First-principles data

neutral Ru atom interacting with a neutral Au atom in vacuum, most stable electronic state found, E = 0 for the dissociated atoms by scalar-relativistic r2SCAN (remark: not checked against measurements) -> interaction energy (0.4 Å apart) 7858.1 eV, interaction energy (0.45 Å apart) 5460.7 eV, interaction energy (0.5 Å apart) 3890.7 eV, interaction energy (0.6 Å apart) 2129.4 eV, interaction energy (0.7 Å apart) 1229.2 eV, interaction energy (0.8 Å apart) 719.3 eV
a-In-Zn-O (cation ratio In:Zn = 2:1), O atom (neighbours Zn at 1.97 Å (which has 4 O), In at 2.16 Å (7 O), In at 2.18 Å (5 O), In at 2.21 Å (5 O); 2.51 Å from the defect) at interstitial H (charge -1; as H on metal; nearest metals In at 1.9 Å, In at 1.9 Å, In at 3.0 Å, In at 3.1 Å and In at 3.4 Å) by r2SCAN ΔSCF (remark: not checked against measurements; a learned potential made the glass; the structure isn't a minimum in HSE06; usually not the lowest form at this charge; without the cell's charged background, about 0.2 eV higher per unit of positive charge) -> core-level O 1s binding-energy shift (relative to its element's mean in the defect-free film) -0.56 eV
AlN(0001), with NH2 on three in four of the top Al atoms and NH3 on the rest, bis(cyclopentadienyl)dimethylhafnium adsorbed, 1.00 nm² cell, gas at 10 Pa by transition-state theory on optB88-vdW//r2SCAN+rVV10 (remark: not checked against measurements; the polar slab has an unscreened field) -> log10 of the equilibrium fractional coverage by the intact molecule, ignoring reactions (250 °C) -6.2
Si in Fd-3m, in tension along [111], other stresses relaxed by DFT (PBEsol) -> true tensile stress (at 1% tensile strain) 1.74 GPa, true tensile stress (at 2.5% tensile strain) 4.29 GPa, true tensile stress (at 5% tensile strain) 8.33 GPa, true tensile stress (at 7.5% tensile strain) 12.0 GPa, true tensile stress (at 10% tensile strain) 15.2 GPa, true tensile stress (at 12.5% tensile strain) 17.7 GPa
clean NiSi(010) slab (Miller indices referred to the Pnma cell with b shortest), O atom (bonded to C, and to Si of the surface; accepting an H bond from O) of intact adsorbed hexafluoroacetylacetone (enol), θ = 0.89 nm⁻² by RPBE ΔSCF on r2SCAN+rVV10 geometries (remark: not checked against measurements; the thin slab distorts; the surface is metastable, as it has a lower form) -> core-level O 1s binding-energy shift (relative to O bonded to C in gaseous Hhfac, after adding the adsorbate-free surface's work function) -1.89 eV
Ca1 Ge1 Zn1 in P63/mmc, at the r2SCAN equilibrium geometry by hybrid DFT (HSE06) (remark: its Fermi surface is small, so slight doping could change this greatly) -> product ρλ of resistivity and mean free path (constant mean free path, along a) 316 ×10⁻¹⁶ Ω m², product ρλ of resistivity and mean free path (constant mean free path, along c) 301 ×10⁻¹⁶ Ω m², product ρλ of resistivity and mean free path (constant mean free path, from the conductivity's mean over directions) 311 ×10⁻¹⁶ Ω m²
N2 on Si-precovered Mo(110) (16.9 Si/nm²), periodic surface cell of 1.12 square nanometres by r2SCAN+rVV10//rev-vdW-DF2 (remark: the same calculation in rev-vdW-DF2 missed its lab check on clean surfaces; it binds differently on the clean surface) -> change in adsorption energy from the clean surface (positive if weaker) 1.67 eV
interstitial Li atom in borosilicate glass with a B:Si ratio of 4:15, mean of per-cell minimum-energy sites by DFT (r2SCAN) (remark: not checked against measurements; the glass is a bond-switching model; charge or spin leaves the guest in some cells) -> transition level above valence band (+1/0) 5.35 eV
rutile SnO2 in P42/mnm, Al on Sn's site, charge 0, spin 1/2, about C2v symmetry, nucleus: Sn with 6 O at 2.06 to 2.09 Å, 4.14 Å from the atom with the most spin, mean of 4 alike by hybrid DFT (HSE06) -> net spin on the atom (in its Voronoi cell) 0.000 electrons
gas-phase dissociative electron attachment e⁻ + AlMe3(SMe2) → AlMe2(SMe2) + CH3⁻ by PBE0-D3(BJ)//ωB97X-D3(BJ) (remark: not checked against measurements) -> thermochemical threshold energy at 0 K 3.51 eV
reaction SiH3OH* → SiH2OH* + H* on Ru/Si-terminated CsCl-type RuSi(110) by rev-vdW-DF2 (remark: this method missed its lab check; it probably has a faster way to split) -> activation barrier from the adsorbed reactant 0.34 eV, energy of the transition state relative to the gas-phase reactant -1.42 eV
amorphous In-Ga-Zn oxide (In:Ga:Zn = 2:3:1), O atom (bonded to 2 In and 1 Ga; 3.96 Å from the defect) at an O vacancy (charge +2; the missing O was bonded to 1 In and 2 Ga; nearest metals In at 2.2 Å, Ga at 2.2 Å, Ga at 2.3 Å, In at 3.4 Å and Zn at 3.4 Å) by LAK on r2SCAN geometries (remark: such values missed their lab check; a learned potential made the glass) -> quadrupole coupling C_Q of ¹⁷O 4.17 MHz
gas-phase dissociation Ti(MeCp)F3⁺ → TiF3⁺ + MeCp by ωB97M-V//ωB97X-D3(BJ) (remark: not checked against measurements) -> dissociation energy at 0 K 3.46 eV
interstitial O in amorphous Ga-Zn oxide (Ga:Zn = 1:1), at a site where it rests at charge 0 as a peroxide ion, with O bonded to Ga at 1.98 Å, Zn at 2.15 Å, and O bonded to Ga at 1.92 Å, Zn at 1.98 Å, Zn at 2.15 Å by DD-PBE0 (remark: a learned potential made the glass; not checked against measurements, and a related check on crystals missed; one site in one model) -> transition level below conduction band (0/-2) 1.85 eV, transition level above valence band (0/-2) 2.38 eV
polar Pca2₁ phase of ZrO2 with 6.25 cat.% Si, stress-free, one Zr30Si2O64 SQS, monodomain, 1 = long axis, 3 = polarization direction with fluorite as the nonpolar reference by r2SCAN+rVV10 (remark: not checked against measurements) -> piezoelectric constant e33 -1.63 C/m², piezoelectric constant e31 -1.64 C/m², piezoelectric constant e32 -1.65 C/m², piezoelectric constant e15 -0.30 C/m², piezoelectric constant e24 0.83 C/m²
amorphous Si3N4 with surface densities of 4.3 NH2 and 4.3 NH per nm², reaction N-H* + SiH2I2 → N-SiH2I* + HI, 1.16 nm² periodic slab model by rev-vdW-DF2//r2SCAN+rVV10 (remark: r2SCAN+rVV10 missed its lab check on barriers; its edge-sharing tetrahedra may be unusually reactive; one patch of a glass that a learned potential made; the adsorbed molecule has a nearly broken bond; the slab has a lower form) -> activation barrier (from the adsorbed state) 0.40 eV
Ge dangling bond bonded to two O atoms and one Ge atom near the interface between GeO2 and Ge(001) in model 2, 1.1 Å into the amorphous GeO2 from interface 1, total charge 0, reaction: Ge• + HF → Ge-F + H by hybrid DFT (HSE06) (remark: one path at one site in one model; an end point may not be fully relaxed; the path dips below its start; not checked against measurements) -> reaction energy (final less initial state) 1.10 eV
gaseous Hf(OMe)3(SMe) by PBE0-D3(BJ) -> dipole moment 2.86 D, HOMO energy -6.34 eV, computed HOMO-LUMO gap 5.91 eV, zero-point energy 427.1 kJ/mol, standard entropy at 298 K 561 J/(mol K), harmonic wavenumber of the strongest infrared band 1224 cm-1
w-Al0.67Sc0.33N with 12.5% Ge and 4.17% compensating vacancies on the cation sublattice, zero stress, one Al24Sc16Ge6N48 special quasirandom structure (SQS) by DFT (r2SCAN) -> longitudinal sound speed along c at open circuit 8.30 km/s
W-for-Al substitution at the Σ5 (310)[001] symmetric tilt grain boundary in IrAl of CsCl type, one solute per 0.85 nm² of GB, occupying the Al site that is most compressed by DFT (r2SCAN) (remark: not checked against measurements) -> segregation energy from a substitutional site in bulk IrAl (negative if bound) -1.51 eV
reaction RhF6(g) + 3 H2O(g) → Rh(s) + 3/2 O2(g) + 6 HF(g) by ωB97M-V with measured sublimation enthalpies (remark: this method missed its lab check) -> reaction enthalpy at 298 K -3.11 eV
ZrPdSi in Pnma, r2SCAN structure, axes b < a < c by PBEsol + Boltzmann transport with a constant relaxation time (remark: the same calculation in r2SCAN missed its lab check on Hall coefficients for a constant mean free path) -> ordinary weak-field Hall coefficient at 295 K (negative if electron-like) (field along a) -187 ×10⁻¹⁰ m³/C, ordinary weak-field Hall coefficient at 295 K (negative if electron-like) (field along b) 56.4 ×10⁻¹⁰ m³/C, ordinary weak-field Hall coefficient at 295 K (negative if electron-like) (field along c) 13.4 ×10⁻¹⁰ m³/C, ordinary weak-field Hall coefficient at 295 K (negative if electron-like) (averaged over directions) -39.0 ×10⁻¹⁰ m³/C
O-vacancy defect near the interface of an amorphous SiO2 film on amorphous InGaZnO4 (model #2), 1.3 Å into the amorphous InGaZnO4 from interface 2, total charge +1, reaction: H in the O vacancy → the vacancy + H on a nearby anion by r2SCAN + transition-state theory with a kT/h prefactor (remark: one path at one site in one model; not checked against measurements) -> log10 of the zero-point-corrected forward rate per second (at 125 °C) -2.4, log10 of the zero-point-corrected forward rate per second (at 400 °C) 4.1
gaseous MoCp(CO), name: carbonyl(cyclopentadienyl)molybdenum by ωB97M-V//ωB97X-D3(BJ) (remark: not checked against measurements; a ground state's spin is unsure) -> vertical electron affinity 0.51 eV, adiabatic electron affinity 0.77 eV, anion vertical detachment energy 1.19 eV